Ag2Pd3O8 (C2/m) / r2SCAN / density 6.81 g/cm³ / cohesive energy 3.48 eV/atom / states at Fermi level 0.376 per eV per atom
CsZnMnF₆ (Imma) / r2SCAN / bulk modulus 56 GPa
CrAt₃ (R3̄) / r²SCAN+rVV10 / density 7.63 g/cm³ / energy above competing phases -142 meV/atom
MgSO4·H2O (C2/c) / r²SCAN+rVV10 / net moment 0.00 μB per atom
CaFe₂O₂Se₂ (P2₁/c) / r2SCAN / density 4.15 g/cm³ / cohesive energy 4.68 eV/atom
LiLaAl (Imma) / r2SCAN / volume 23.5 Å³ per atom
KCu₂O₂ (Cmcm) / r2SCAN / theoretical least direct gap 1.12 eV
KAu2SbP2 (C2/c), temperature: 300 / Boltzmann equation in PET-MAD, on a structure that the potential relaxed and DFT didn't / share of the lattice thermal conductivity that is tunnelling between modes at 300 K by the Boltzmann equation in a learned potential 11 % / share of the heat-carrying phonons' scattering that is by four-phonon collisions at 300 K by the Boltzmann equation in a learned potential 20 % / free path beyond which half of the heat is carried at 300 K by the Boltzmann equation in a learned potential 7.4 nm
ScGa(BO₃)₂ (R3̄) / r2SCAN / density 4.16 g/cm³ / cohesive energy 6.44 eV/atom
Li₅GaSe₄ (P4̄2m) / HSEsol / net moment 0.00 μB per atom
Al₃BO₆ (P1̄) / HSE06 / theoretical band gap 7.60 eV
Cs₂BaVI₆ (P2₁/c) / PBE / energy of formation -1.28 eV per atom